Calculations on Ti4WCu3 [P4/mmm] (-3% biaxial strain in the (100) plane) with DFT-PBEsol yield a net magnetization of 0.20 μB/atom.